DFT results

## amorphous InGaZnO4, In atom (bonded to 6 O at 2.08 to 2.44 Å), defect-free, quenched sample 6
HSE06 on r2SCAN geometries results
remark: such values missed their lab check, which had only other elements; a learned potential made the glass
C_Q (e²qQ/h) of ¹¹⁵In: 183 MHz